Formula; Space group; Method; Bulk modulus [GPa]
ScGaAlN3; No. 164; PET-OMAD-S (machine-learned potential); 225
Hg2SnSiAs4; No. 82; DFT-PBEsol; 60
GaAl2N2As; No. 4; DFT-PBEsol; 139
Y2IrIn; No. 123; DFT-PBEsol; 83
Sn2SiS3Se3; No. 156; rVV10; 36
InGa5As6; P3m1; GFN1-xTB (tight binding); 59
La2CuAl; No. 25; PET-OMat-S (machine-learned potential); 42
CaHfPt2Sn; No. 119; PET-OMat-S (machine-learned potential); 103
PbAg2SiS3Se; No. 1; HISS; 37
K2Li3I5; C2/m; DFT (LDA); 19
Sc3AlIr4; No. 229; DFT-PBEsol; 198
CsCdP; P63/mmc; vdW-DF3-opt1; 32
CsRhSe2; R-3m; PET-OMat-S (machine-learned potential); 49
BaAg2PtAu; I4mm; MACE-MPA-0 (machine-learned potential); 59
VWRhPt; Pmmm; hybrid DFT (HSE06); 303
V2In; No. 139; hybrid DFT (HSE06); 150